{"formula": "a-InGaZnO₄ surface, OH coverage 6.9 nm⁻²", "case": "reaction O-H* + O-Hf(NEtMe)3* → (O)2Hf(NEtMe)2* + HNEtMe (later ligand exchange; following O-H* + Hf(NEtMe)4 → O-Hf(NEtMe)3* + HNEtMe; the grafted Hf is bonded to two O of the surface), 1.16 nm² slab cell", "xc": "rev-vdW-DF2//r2SCAN+rVV10", "remark": "not checked against measurements; one patch of a glass that a learned potential made", "reaction energy including product desorption, at the best site found [eV]": 0.90}
{"formula": "a-SiCN:H (39 at.% H, Si₃₆N₂₂C₂₈H₅₄)", "case": "reaction Si-C + H2S → Si-SH + H-C of one molecule with one Si-C bond, representative scissile bond of 1.9 Å, attacked Si center bearing 1 N and 3 C, departing C bearing 1 H and 3 Si, angled 104°, 110° and 121° from that bond", "xc": "rev-vdW-DF2 on r2SCAN+rVV10 geometries", "remark": "the same calculation in r2SCAN+rVV10 missed its lab check on reaction energies; the glass is a bond-switching model", "reaction energy relative to the gas-phase molecule and the pristine glass (negative = exothermic) [eV]": 1.98}
{"formula": "dissociation of Mo(H₂O)N* into MoN* and H₂O* on Mo/N-terminated β-Mo₂N(001)", "xc": "optB88-vdW//rev-vdW-DF2", "remark": "this method puts whole depositions too far uphill", "reaction energy with each species adsorbed separately [eV]": 0.29}
{"formula": "RhF₆* + Al* -> RhF₅* + AlF* on Rh (111)", "xc": "RPBE//rev-vdW-DF2", "remark": "this method puts whole depositions too far uphill", "reaction energy with each species adsorbed separately [eV]": -3.09}
{"formula": "the reaction N(CH3)2* → CH3NCH2* + H* on Si-terminated tetragonal WSi2(112)", "xc": "r2SCAN+rVV10//rev-vdW-DF2", "remark": "not checked against measurements; the surface itself rearranges", "reaction energy with each species adsorbed separately [eV]": 0.22}
{"formula": "amorphous Al2O3 with 7.2 OH per nm²", "case": "reaction [C4H12NSi]* + Mo(PhEt)2 → [C4H12NSi]Mo(PhEt)* + PhEt (Mo(PhEt)2 = bis(ethylbenzene)molybdenum) at a full inhibitor layer of bis(dimethylamino)dimethylsilane (bound by SiMe2(NMe2)2 + H* → SiC4H12N* + C2H7N; 1.8 per nm²), less one molecule per cell,, 1.11 nm² cell", "xc": "r2SCAN+rVV10", "remark": "not checked against measurements; one patch of a glass that a learned potential made; the slab has a lower form", "reaction energy between isolated reactants and isolated products [eV]": 1.68}
{"formula": "CH₂CCH* → CHCCH* + H* on Cu(111)", "xc": "optB88-vdW//rev-vdW-DF2", "remark": "not checked against measurements", "reaction energy with each species adsorbed separately [eV]": 0.60}
{"formula": "the reaction CH* → C* + H* on Si-terminated TaSi2(10-12)", "xc": "optB88-vdW//rev-vdW-DF2", "remark": "not checked against measurements; the surface itself rearranges", "reaction energy with each species adsorbed separately [eV]": 0.79}
{"formula": "reaction of adsorbed Ti(CH₃)Cl₃ with adsorbed H to form adsorbed Ti(CH₃)Cl₂ and adsorbed HCl on the Si-terminated (111) surface of TiSi₂ in the C54 structure", "xc": "r2SCAN+rVV10//rev-vdW-DF2", "remark": "this method puts whole depositions too far uphill; a pose that displaces a surface atom is lower", "reaction energy with each species adsorbed separately [eV]": 1.41}
{"formula": "splitting of chemisorbed AlH₃Cl into adsorbed AlH₂Cl and a hydrogen adatom on Al-terminated θ-CuAl₂(001)", "xc": "RPBE//rev-vdW-DF2", "remark": "this method puts whole depositions too far uphill", "reaction energy with each species adsorbed separately [eV]": 0.14}
{"formula": "Ti(NH₃)Br₄* → Ti(NH₃)Br₃* + Br* on N/Ti-terminated TiN(100)", "xc": "optB88-vdW//rev-vdW-DF2", "remark": "this method puts whole depositions too far uphill", "reaction energy with each species adsorbed separately [eV]": 0.51}
{"formula": "HfSiO₄ in the amorphous state", "case": "reaction Si-O + H2O → Si-OH + H-O of one molecule with one Si-O bond, one bond chosen as representative, 1.62 Å long, coordination 4 O at the attacked Si and 2 Si at the leaving O, angle at that O 140°", "xc": "rev-vdW-DF2 on r2SCAN+rVV10 geometries", "remark": "the same calculation in r2SCAN+rVV10 missed its lab check on reaction energies; a learned potential made the glass; other bonds change too; the search is unsure in glasses with a metal", "reaction energy relative to the gas-phase molecule and the pristine glass (negative = exothermic) [eV]": 0.26}
{"formula": "dissociation of adsorbed IrH into Ir and H adatoms on Si-terminated IrSi(011) (lattice constants b < a < c)", "xc": "optB88-vdW//rev-vdW-DF2", "remark": "this method puts whole depositions too far uphill", "reaction energy with each species adsorbed separately [eV]": 0.22}
{"formula": "step in which adsorbed RhF₆ and adsorbed H react to give adsorbed RhF₅ and adsorbed HF on Al/Rh-terminated RhAl(110)", "xc": "optB88-vdW//rev-vdW-DF2", "remark": "this method puts whole depositions too far uphill", "reaction energy with each species adsorbed separately [eV]": -2.33}
{"formula": "otherwise clean Ge(001)-2×1", "case": "reaction H* + H* → H2(g) (recombinative desorption) at neighbouring atoms of two dimers in one row (Ge-H and Si-H), 2.56 nm² cell", "xc": "HSE06-D3(BJ)//r2SCAN+rVV10", "remark": "not checked against measurements", "reaction energy to the separated products [eV]": 1.30, "reaction energy to the adsorbed products, before desorption [eV]": 1.33}
{"formula": "clean Ge(001)-(2×1) apart from the reaction site", "case": "reaction SiH2Cl* → SiH2* + Cl* (decomposition of an adsorbed fragment; the group's Cl moves to a surface Ge atom that is three or more bonds from its site, and its Si atom bonds to a surface Ge atom that is two bonds from its site) at the two atoms of one dimer (Ge-SiH2Cl and Ge-Cl), 2.56 nm² slab cell", "xc": "r2SCAN+rVV10", "remark": "not checked against measurements", "ΔEr (product at best site found) [eV]": -0.02}
{"formula": "elementary step cyclo[CH₂CH₂CH₂CH₂CH₂]* → cyclo[CH₂CH₂CH₂CH₂CH]* + H* over Si-terminated RhSi(011) (MnP structure, lattice parameters b < a < c)", "xc": "rev-vdW-DF2", "remark": "not checked against measurements", "reaction energy with each species adsorbed separately [eV]": -0.32}
{"formula": "SiCl₃N(C(CH₃)(NCH₃))(CH₃)* → Me-amd* + SiCl₃* on the Co/Si-terminated CoSi(100) surface", "case": "Me-amd: N,N'-dimethylacetamidinate", "xc": "RPBE//rev-vdW-DF2", "remark": "not checked against measurements; a lower, chelated state may have been missed", "reaction energy with each species adsorbed separately [eV]": -1.87}
{"formula": "GaN(0001), with three Cl for every four top Ga atoms", "case": "etch step *GaCl2 + HF(g) → *GaCl2-F + H (on 1 N) (HF splitting its H-F bond), lateral cell area of 1.05 nm²", "xc": "rev-vdW-DF2//r2SCAN+rVV10", "remark": "not checked against measurements; other bonds change too; the polar slab has an unscreened field; the product isn't quite the equation's", "ΔE_rxn (separated reactants → product) [eV]": 0.68}
{"formula": "Si₂N₂O in the amorphous state", "case": "reaction Si-O + H2O → Si-OH + H-O of one molecule with one Si-O bond, one typical bond, r = 1.61 Å, θ(Si–O–Si) = 122°, nearest neighbors of attacked Si: 3 O and 1 N, of leaving O: 2 Si", "xc": "r2SCAN on r2SCAN+rVV10 geometries", "remark": "the same calculation in r2SCAN+rVV10 missed its lab check on reaction energies; a learned potential made the glass; other bonds change too; the attacked bond doesn't fully break", "reaction energy relative to the gas-phase molecule and the pristine glass (negative = exothermic) [eV]": 1.73}
{"formula": "W(110) + 0.9 Cl nm⁻² (terrace)", "case": "etch step *W + *Cl → WCl(g) (the W is an adatom, and takes Cl from the terrace), lateral cell area of 1.13 nm²", "xc": "RPBE//r2SCAN+rVV10", "remark": "not checked against measurements; the open-shell product is less sure", "reaction energy to the separated products [eV]": 6.06, "desorption energy of the gaseous reaction product [eV]": 5.86, "product desorption energy, starting from its lowest-energy adsorption mode found [eV]": 6.35}
{"formula": "amorphous TiO₂ with 4.1×10¹⁴ OH/cm²", "case": "reaction MoCl5 → MoCl4* + Cl* at a full inhibitor layer of butanethiol (bound by BuSH + OH* → C4H9S* + H2O; 2.7 per nm²), less one molecule per cell,, lateral cell area: 1.46 nm²", "xc": "HSE06-D3(BJ)//r2SCAN+rVV10", "remark": "not checked against measurements; one patch of a glass that a learned potential made", "energy of the adsorbed products relative to the separated reactants [eV]": -1.85}
{"formula": "borophosphosilicate glass (Si₂₈B₆P₄O₇₅, B:P:Si = 3:2:14)", "case": "reaction P=O + HF → P(F)-OH of one molecule with one P=O bond, at one 1.45 Å bond picked as typical, with the attacked P bonded to O at 1.45, O at 1.57, O at 1.57 and O at 1.58 Å, and the double bond's O to P at 1.45 Å, the 2nd of 2 such", "xc": "rev-vdW-DF2 on r2SCAN+rVV10 geometries", "remark": "the same calculation in r2SCAN+rVV10 missed its lab check on reaction energies; the glass is a bond-switching model", "reaction energy relative to the gas-phase molecule and the pristine glass (negative = exothermic) [eV]": -0.27}
{"formula": "the reaction Al(N(CH3)2)I2* → AlI2* + N(CH3)2* on Al/Sc-terminated Al3Sc(111)", "xc": "rev-vdW-DF2", "remark": "this method puts whole depositions too far uphill", "reaction energy with each species adsorbed separately [eV]": 0.44}
{"formula": "dissociation step *CCHCHCCHC → *CHCCHCHC + *C on the (111) facet of Ir", "xc": "optB88-vdW//rev-vdW-DF2", "remark": "not checked against measurements", "reaction energy with each species adsorbed separately [eV]": 0.20}
{"formula": "SiH₃SiH₂(ads) → SiH₃(ads) + SiH₂(ads) on Ru(0001)", "xc": "rev-vdW-DF2", "remark": "not checked against measurements; an adsorbate has partly split", "reaction energy with each species adsorbed separately [eV]": -0.15}
{"formula": "the reaction CH3NH2* → CH2NH2* + H* on Ni/Si-terminated NiSi(010) (axes b < a < c)", "xc": "RPBE//rev-vdW-DF2", "remark": "not checked against measurements", "reaction energy with each species adsorbed separately [eV]": -0.19}
{"formula": "the reaction HBr* → Br* + H* on Mo(111)", "xc": "r2SCAN+rVV10//rev-vdW-DF2", "remark": "not checked against measurements", "reaction energy with each species adsorbed separately [eV]": -2.78}
{"formula": "surface reaction Ta(CH₃O)₂N(ads) + H(ads) → Ta(CH₃O)N(ads) + CH₃OH(ads) on N-terminated ε-TaN(101̄1)", "xc": "RPBE//rev-vdW-DF2", "remark": "this method puts whole depositions too far uphill", "reaction energy with each species adsorbed separately [eV]": 1.68}
{"formula": "NbH₂(ads) → NbH(ads) + H(ads) on Si-terminated NbSi₂(101̄2)", "xc": "RPBE//rev-vdW-DF2", "remark": "this method puts whole depositions too far uphill; the surface itself rearranges", "reaction energy with each species adsorbed separately [eV]": 0.03}
{"formula": "a-MoO₃ with 4.1 OH/nm² (Mo native oxide model)", "case": "reaction BuSH → SBu* + H* (by S-H scission; BuSH = butanethiol), lateral cell area: 1.46 nm²", "xc": "optB88-vdW//r2SCAN+rVV10", "remark": "not checked against measurements; one patch of a glass that a learned potential made", "energy of the adsorbed products relative to the separated reactants [eV]": -0.17}
{"formula": "amorphous GeS2", "case": "reaction S-S + HF → S-F + H-S of one molecule with one S-S bond, at one 2.06 Å bond picked for a low transition state, with the attacked S bonded to 2 S, and the leaving S to 1 S and 1 Ge at an angle of 96° to the bond", "xc": "PBE0-D3(BJ) on r2SCAN+rVV10 geometries", "remark": "the same calculation in r2SCAN+rVV10 missed its lab check on reaction energies; a learned potential made the glass", "reaction energy relative to the gas-phase molecule and the pristine glass (negative = exothermic) [eV]": 1.35}